When a Ga atom (with a share of the trapped electrons; neighbours O at 1.85, 1.89 and 1.92 Å; nearest metal Zn at 2.47 Å; 4.17 Å from the defect) at interstitial H (charge -1; as a hydroxyl; nearest metals Zn at 2.4 Å, Ga at 2.4 Å, Zn at 2.5 Å, Zn at 2.7 Å and Zn at 2.7 Å) in amorphous Ga-Zn-O with Ga:Zn = 1:5 is calculated with r2SCAN (remark: not checked against measurements; a learned potential made the glass; metals trap two of the electrons, and in HSE06 such forms are almost never as stable as charge +1; includes a lasting rearrangement of the glass; without the cell's charged background, about 0.2 eV higher per unit of positive charge; with the core hole its sign may differ), the initial-state Ga 1s binding-energy shift (relative to its element's mean in the defect-free film) is -0.31 eV and the initial-state Ga 1s binding-energy shift (relative to the same atom without the defect) is 0.19 eV.

When a Ga atom (bonded to 4 O; 3.83 Å from the defect) at an O vacancy (charge +2; the missing O was bonded to 1 In, 1 Ga and 2 Zn; nearest metals Ga at 2.5 Å, In at 2.6 Å, Zn at 2.6 Å, Zn at 3.4 Å and Ga at 3.5 Å) in a-InGaZnO (In:Ga:Zn = 1:2:1) is calculated with r2SCAN (remark: not checked against measurements; a learned potential made the glass; without the cell's charged background, about 0.2 eV higher per unit of positive charge; with the core hole its sign may differ), the initial-state Ga 1s binding-energy shift (relative to its element's mean in the defect-free film) is -0.14 eV and the initial-state Ga 1s binding-energy shift (relative to the same atom without the defect) is 0.11 eV.

When a Ga atom (neighbours O at 1.84, 1.88, 1.96, 1.96 and 2.02 Å; nearest metal Ga at 2.97 Å; 2.41 Å from the defect) at interstitial H (charge +1; as a hydroxyl; nearest metals Ga at 2.4 Å, Ga at 2.4 Å, Ga at 2.5 Å, Ga at 2.5 Å and Ga at 2.6 Å) in amorphous Ga2O3 is calculated with r2SCAN (remark: not checked against measurements; a learned potential made the glass; without the cell's charged background, about 0.2 eV higher per unit of positive charge; with the core hole its sign may differ), the initial-state Ga 1s binding-energy shift (relative to its element's mean in the defect-free film) is 0.00 eV and the initial-state Ga 1s binding-energy shift (relative to the same atom without the defect) is 0.58 eV.

We ran r2SCAN on a Ga atom (bonded to 4 O; 3.24 Å from the defect) at interstitial H (charge +1; as a hydroxyl; nearest metals Ga at 2.4 Å, Ga at 2.6 Å, Ga at 2.9 Å, Ga at 2.9 Å and In at 3.1 Å) in amorphous In-Ga-O with In:Ga = 1:5 (remark: not checked against measurements; a learned potential made the glass; includes a lasting rearrangement of the glass; without the cell's charged background, about 0.2 eV higher per unit of positive charge; with the core hole its sign may differ) and found that its initial-state Ga 1s binding-energy shift (relative to its element's mean in the defect-free film) is -0.31 eV and its initial-state Ga 1s binding-energy shift (relative to the same atom without the defect) is 0.01 eV.

We ran r2SCAN on a Ga atom (bonded to 4 O; 3.82 Å from the defect) at an O vacancy (charge 0; the missing O was bonded to 2 Ga and 1 Zn; nearest metals Ga at 1.6 Å, Ga at 1.7 Å, Zn at 2.6 Å, Ga at 3.0 Å and Ga at 3.3 Å) in amorphous Ga-Zn-O with Ga:Zn = 5:1 (remark: not checked against measurements; a learned potential made the glass; with the core hole its sign may differ) and found that its initial-state Ga 1s binding-energy shift (relative to its element's mean in the defect-free film) is 0.08 eV and its initial-state Ga 1s binding-energy shift (relative to the same atom without the defect) is -0.10 eV.

We ran r2SCAN on a Ga atom (bonded to 4 O; 2.77 Å from the defect) at an O vacancy holding two H (charge +2; as one H on metal and a hydroxyl; the missing O was bonded to 2 In and 2 Ga; nearest metals Ga at 2.0 Å, In at 2.3 Å, Ga at 2.3 Å, In at 3.0 Å and In at 3.3 Å) in amorphous In-Ga-O with In:Ga = 1:1 (remark: not checked against measurements; a learned potential made the glass; without the cell's charged background, about 0.2 eV higher per unit of positive charge; with the core hole its sign may differ) and found that its initial-state Ga 1s binding-energy shift (relative to its element's mean in the defect-free film) is -0.42 eV and its initial-state Ga 1s binding-energy shift (relative to the same atom without the defect) is -0.02 eV.

When a Ga atom (bonded to 4 O; to 5 O without the defect; 2.07 Å from the defect) at an O vacancy with one H 4.3 Å away (charge +1; as H on metal; the missing O was bonded to 3 Ga and 1 Zn; the metals nearest to the vacant site are Ga at 2.1 Å, Zn at 2.2 Å, Ga at 2.4 Å, Ga at 2.5 Å and Ga at 3.1 Å) in amorphous InGaZnO4 of low density (5.53 g/cm³) is calculated with r2SCAN (remark: not checked against measurements; a learned potential made the glass; the structure isn't a minimum in HSE06; without the cell's charged background, about 0.2 eV higher per unit of positive charge; with the core hole its sign may differ), the initial-state Ga 1s binding-energy shift (relative to its element's mean in the defect-free film) is 0.42 eV and the initial-state Ga 1s binding-energy shift (relative to the same atom without the defect) is 0.52 eV.

When a Ga atom (bonded to 4 O; 3.38 Å from the defect) at an O vacancy holding one H (charge -1; as H on metal; the missing O was bonded to 3 Ga; nearest metals Ga at 1.6 Å, Ga at 1.7 Å, Ga at 2.1 Å, Ga at 3.4 Å and Ga at 3.5 Å) in a-InGaZnO (In:Ga:Zn = 1:4:1) is calculated with r2SCAN (remark: not checked against measurements; a learned potential made the glass; metals trap two of the electrons, and in HSE06 such forms are almost never as stable as charge +1; without the cell's charged background, about 0.2 eV higher per unit of positive charge; with the core hole its sign may differ), the initial-state Ga 1s binding-energy shift (relative to its element's mean in the defect-free film) is 0.07 eV and the initial-state Ga 1s binding-energy shift (relative to the same atom without the defect) is 0.01 eV.